Computed values

formula & space group & functional & result \\
\hline
Cs2NaAl3F12 & R-3m & HSE06 & calculated minimum direct band gap 9.48 eV \\
NaAu2AsP2 & C2/c & r2SCAN+rVV10 & calculated minimum direct band gap 1.02 eV \\
Li3LaSb2 & P-3m1 & HSE06 & calculated minimum direct band gap 1.12 eV \\
SnP$_2$S$_6$ & P312 & HSE06+D3 & calculated minimum direct band gap 2.11 eV; ρ$_{calc}$ 3.16 g cm⁻³; energy above the lowest-energy combination of other phases 6 meV/atom \\
Sr3SiO5 & I4/mcm & PBE & calculated minimum direct band gap 3.81 eV \\
In$_3$Ni$_2$Li$_3$O$_8$ & F222 & r2SCAN+U & calculated minimum direct band gap 2.61 eV \\
NaCaY2F9 & P63 & r2SCAN & calculated minimum direct band gap 8.92 eV \\
ZnSiSb$_2$ & I$\bar{4}$2d & r2SCAN & calculated minimum direct band gap 0.95 eV \\